First-principles data

According to r2SCAN+U, Ni2SrO4 [P21/m, monoclinic] (at 300 K) has a frequency below which heat is carried (50%) of 76 cm-1 and a frequency below which heat is carried (90%) of 252 cm-1.
At the r2SCAN+U+rVV10 level, Mo2O5 [Pmmn, orthorhombic] (at 300 K) shows a frequency below which heat is carried (50%) of 79 cm-1 and a frequency below which heat is carried (90%) of 330 cm-1.
According to r2SCAN+rVV10, CsSb2S4 [P-1] (at 300 K) has a frequency below which heat is carried (50%) of 26 cm-1 and a frequency below which heat is carried (90%) of 88 cm-1.
At the r2SCAN+rVV10 level, AlIn3Sb4 [I-42m, tetragonal] (at 600 K) shows a frequency below which heat is carried (50%) of 27 cm-1 and a frequency below which heat is carried (90%) of 66 cm-1.